Calculated properties

| Compound | Space group | Method | Remark | ΔE_mix vs. Cmmm V5Mo and Cmmm Ti5Mo [meV/atom] |
|---|---|---|---|---|
| Ti3V2Mo | Cmmm | HISS | not the ground state; doubtful: the cell and its end members may not have kept one structure | 144.7 |